Calculated properties

- pristine Cu(111) compared to a-HfO₂ with a surface OH density of 6.7 per nm², initial uptake of (cyclopentadienyl)tris(dimethylamido)hafnium after the inhibitor acetylacetone (enol) (100 Pa; a layer with a one-molecule gap in each cell wherever it stays), precursor at 10 Pa: transition-state theory on optB88-vdW//r²SCAN+rVV10 (no better than guessing on published processes) (remark: r2SCAN+rVV10 missed its lab check on sticking probabilities; first steps on ideal surfaces, not a film's selectivity; one patch of a glass that a learned potential made; this approach missed its lab check on selectivity; uptake on Cu(111) is rough; uptake on HfO2 is rough) log10 of the uptake selectivity for Cu(111) over HfO₂ (ratio of rates) at 150 °C 14.2, log10 of the uptake selectivity for Cu(111) over HfO₂ (ratio of rates) at 250 °C 12.4, log10 of the uptake selectivity for Cu(111) over HfO₂ (ratio of rates) at 350 °C 10.8